Calculated properties

crystal; space group; functional; formation energy [eV/atom]
RbCuAl(PO4)2; P21/c, #14; DFT (r2SCAN); -2.42